{"compound": "hexagonal lanthanum oxide", "space_group": "P-3m1", "system": "lanthanum-site vacancy, charge -2, spin 1/2, about Cs symmetry, nucleus: La with 7 O at 2.33 to 2.78 Å, 2.78 Å from the atom with the most spin", "method": "r²SCAN on HSE06 geometries", "remark": "this charge is never the stable one; the state is in doubt; the isotropic part lacks core polarization", "isotropic part of the ¹³⁹La hyperfine tensor [MHz]": 0.23, "anisotropic ¹³⁹La hyperfine coupling constant b (A∥ = a + 2b) [MHz]": 5.29}